Simulation summary

At the r2SCAN on HSE06 geometries level, Be on B's site next to Be on B's site in h-BN (P63/mmc) (at the measured lattice, charge 0, spin 1, about C1 symmetry, nucleus: B with 3 N at 1.44 to 1.46 Å, 3.97 Å from the atom with the most spin) shows a quadrupole coupling eQVzz/h of ¹¹B of 3.77 MHz and a net spin on the atom (in its Voronoi cell) of -0.009 electrons.